DFT results

We ran r2SCAN meta-GGA on crystalline MoTiC2 on a-Al2O3, with 7 interfacial O atoms per nm² (remark: a learned potential made the glass) and found that its work function of the parted electrode is 5.335 eV. When crystalline V3YN4 on a-ZrO2, with 7 interfacial O atoms per nm² is calculated with r2SCAN meta-GGA (remark: a learned potential made the glass), the work function of the parted electrode is 4.171 eV. When crystalline Hf3MoN4 on amorphous HfO2 with 2 O/nm² between them is calculated with r2SCAN meta-GGA (remark: a learned potential made the glass), the work function of the parted electrode is 5.077 eV and the unrelaxed work of separation is 4.731 J/m². We ran r2SCAN meta-GGA on crystalline TaZrN2 on amorphous HfSiO4 (remark: a learned potential made the glass) and found that its work function of the parted electrode is 4.296 eV and its unrelaxed work of separation is 0.794 J/m². When crystalline CuNi on amorphous HfSiO4 with 2 O/nm² between them is calculated with r2SCAN meta-GGA (remark: a learned potential made the glass), the work function of the parted electrode is 5.388 eV and the unrelaxed work of separation is 1.336 J/m². We ran r2SCAN meta-GGA on largely disordered CaNb on amorphous HfO2 (remark: a learned potential made the glass) and found that its work function of the parted electrode is 2.829 eV and its unrelaxed work of separation is 3.491 J/m². When NbTc on a-HfO2 is calculated with r2SCAN meta-GGA (remark: a learned potential made the glass), the work function of the parted electrode is 3.969 eV and the unrelaxed work of separation is 2.851 J/m². We ran r2SCAN meta-GGA on crystalline Pd on a-Al2O3, with 2 interfacial O atoms per nm² (remark: a learned potential made the glass) and found that its work function of the parted electrode is 5.720 eV and its unrelaxed work of separation is 1.222 J/m². We ran r2SCAN meta-GGA on crystalline Mo3Ta on a-ZrO2, with 2 interfacial O atoms per nm² (remark: a learned potential made the glass) and found that its work function of the parted electrode is 4.853 eV and its unrelaxed work of separation is 3.141 J/m². We ran r2SCAN meta-GGA on crystalline Ir3Zr on amorphous ZrO2 with 7 O/nm² between them (remark: a learned potential made the glass) and found that its work function of the parted electrode is 4.818 eV and its unrelaxed work of separation is 4.221 J/m². We ran r2SCAN meta-GGA on crystalline MoTaN2 on amorphous ZrO2 with 7 O/nm² between them (remark: a learned potential made the glass) and found that its work function of the parted electrode is 6.736 eV. We ran r2SCAN meta-GGA on crystalline Ta3Os on amorphous HfSiO4 with 4.5 O/nm² between them (remark: a learned potential made the glass) and found that its work function of the parted electrode is 4.821 eV and its unrelaxed work of separation is 1.638 J/m². We ran r2SCAN meta-GGA on crystalline MoTi on a-Al2O3 (remark: a learned potential made the glass) and found that its work function of the parted electrode is 4.385 eV and its unrelaxed work of separation is 3.597 J/m². We ran r2SCAN meta-GGA on crystalline Ta3Nb on a-ZrO2, with 7 interfacial O atoms per nm² (remark: a learned potential made the glass) and found that its work function of the parted electrode is 4.860 eV and its unrelaxed work of separation is 2.298 J/m². When ZrSi3 on a-ZrO2 is calculated with r2SCAN meta-GGA (remark: a learned potential made the glass), the work function of the parted electrode is 4.162 eV and the unrelaxed work of separation is 1.858 J/m². When crystalline ZrAlN2 on amorphous HfSiO4 with 4.5 O/nm² between them is calculated with r2SCAN meta-GGA (remark: a learned potential made the glass), the work function of the parted electrode is 4.539 eV. We ran r2SCAN meta-GGA on CdOs on a-HfO2 (remark: a learned potential made the glass) and found that its work function of the parted electrode is 3.907 eV and its unrelaxed work of separation is 0.651 J/m². When crystalline Tc on a-ZrO2, with 7 interfacial O atoms per nm² is calculated with r2SCAN meta-GGA (remark: a learned potential made the glass), the work function of the parted electrode is 5.901 eV and the unrelaxed work of separation is 2.464 J/m². We ran r2SCAN meta-GGA on Y3Pd on a-Al2O3 (remark: a learned potential made the glass) and found that its work function of the parted electrode is 2.954 eV. We ran r2SCAN meta-GGA on crystalline AlRe on a-Al2O3 (remark: a learned potential made the glass) and found that its work function of the parted electrode is 4.478 eV and its unrelaxed work of separation is 2.021 J/m². We ran r2SCAN meta-GGA on largely disordered Hf3Ba on a-ZrO2 (remark: a learned potential made the glass) and found that its work function of the parted electrode is 2.747 eV and its unrelaxed work of separation is 4.433 J/m². When largely disordered NiZr on a-Al2O3, with 2 interfacial O atoms per nm² is calculated with r2SCAN meta-GGA (remark: a learned potential made the glass), the work function of the parted electrode is 3.542 eV and the unrelaxed work of separation is 3.365 J/m². When largely disordered Au3Re on amorphous ZrO2 with 7 O/nm² between them is calculated with r2SCAN meta-GGA (remark: a learned potential made the glass), the work function of the parted electrode is 6.106 eV. We ran r2SCAN meta-GGA on Zr3Ru on a-HfO2 (remark: a learned potential made the glass) and found that its work function of the parted electrode is 3.371 eV and its unrelaxed work of separation is 3.497 J/m².